Calculated properties

| Formula | Symmetry | Case | Theory | Result | experimental value |
|---|---|---|---|---|---|
| AgMnO2 | C2/m | at 300 K | r2SCAN+U | lattice thermal conductivity 23 W/(m K); isotopically pure lattice thermal conductivity 23 W/(m K); lattice thermal conductivity in 100 nm grains 14 W/(m K); lattice thermal diffusivity 8.8 mm²/s; isochoric heat capacity 2.63 MJ/(m³ K); heat capacity weighted anharmonic linewidth percent of frequency 1.7 | - |
| RbAg2FeV2O8 | P-3 | - | r2SCAN+U | isochoric specific heat at 298 K 0.469 J/(g K) | - |
| calcium zirconium oxide (Ca₃Zr₂O₇) | Cmcm | - | r²SCAN | theoretical least direct gap 4.06 eV | - |
| C40 TiSi₂ | - | - | r²SCAN | thermal expansion at 300 K (a) 10.1 ppm/K; thermal expansion at 300 K (b) 10.1 ppm/K; thermal expansion at 300 K (c) 8.4 ppm/K | TiSi2 (Fddd): linear thermal expansion coefficient = 12.5 10⁻⁶/K; TiSi2 (orthorhombic, Fddd): linear thermal expansion coefficient = 10.7 10⁻⁶/K (273 to 1273 K) |